formula & space group & system & functional & remark & computed band gap [eV] & expt. \\
\hline
LiTe2Cl3 & C2/m & - & r²SCAN+D4 & - & 0.85 & - \\
FISn & Pnma & - & HSE06 & - & 2.92 & - \\
LiCuP (lithium copper phosphide) & P4/nmm & - & PBEsol & - & 0.00 & - \\
LiLaF$_{4}$ (lithium lanthanum fluoride) & I4$_{1}$/a & - & HSE06 & - & 9.93 & - \\
AuAlSiSe4 & I-4 & - & r²SCAN & - & 1.66 & - \\
CsNaHfF$_{6}$ (cesium sodium hafnium fluoride) & F$\bar{4}$3m & - & r²SCAN+rVV10 & - & 8.27 & - \\
K$_{2}$TiF$_{6}$ (potassium titanium fluoride) & P$\bar{3}$m1 & - & DD-r²SCANH & - & 10.56 & - \\
MoAl$_{3}$B$_{8}$ (molybdenum aluminum boride) & Cmmm & - & r²SCAN & - & 0.00 & - \\
Sc$_{2}$Mo$_{3}$Si$_{4}$ (scandium molybdenum silicide) & Pnma & - & r²SCAN & - & 0.00 & - \\
GaAlSb$_{2}$ (gallium aluminum antimonide) & P3m1 & - & r²SCAN+rVV10 & - & 0.54 & - \\
CsHICl & Pbcm & - & DD-r²SCANH with spin-orbit coupling & - & 6.32 & - \\
PbZn$_{4}$Te$_{5}$ (lead zinc telluride) & P3m1 & - & HSE06 & - & 1.82 & - \\
CuGaGeS$_{4}$ & I$\bar{4}$ & - & r²SCAN & - & 1.94 & - \\
BrGeI$_{2}$Tl & Pc & - & HSE06 & - & 1.43 & - \\
arsenopyrite-type P$_{2}$Rh & - & - & HSE06 & - & 0.82 & optical gap = 1.0 eV (300 K, direct, approximate) \\
Br$_{14}$Pb$_{5}$Sr$_{3}$Te & P2$_{1}$/m & - & HSE06+D3 & - & 2.58 & - \\
2H-CuO$_{2}$Sc & P6$_{3}$/mmc & - & HSE06 & - & 3.70 & CuO2Sc (phase not stated): optical gap = 3.3 eV \\
rock-salt LaN & Fm$\bar{3}$m & - & r²SCAN & - & 0.20 & - \\
TiIrP (titanium iridium phosphide) & F$\bar{4}$3m & - & HSE06 & - & 1.83 & - \\
AgAuO$_{2}$ (silver gold oxide) & P2$_{1}$/c & - & HSE06 & - & 1.88 & - \\
ScHf$_{2}$Ru$_{3}$Si$_{3}$ (scandium hafnium ruthenium silicide) & Ima2 & spin-restricted & r²SCAN+rVV10 & - & 0.00 & - \\
YF$_{3}$ (yttrium fluoride) & Cmcm & - & HSE06 & - & 9.86 & - \\
M-fergusonite O$_{4}$SmTa & - & - & HSE06 & 4f levels left out & 5.71 & optical gap = 3.68 eV (diffuse reflectance) \\
NaSrLaBr$_{6}$ (sodium strontium lanthanum bromide) & P3 & - & DD-r²SCANH with spin-orbit coupling & - & 6.15 & - \\